compound; system; functional; mean 2D Young's modulus [N/m]
PtS2; free-standing 2D crystal; GGA-PBE; 81.11
ordered Sn0.5Ge0.5S; free-standing 2D crystal; GGA-PBEsol; 32.77
BiSbSe3; free-standing 2D crystal; r2SCAN+D3(BJ); 68.94
AlN; sheet; GGA-PBEsol; 111.4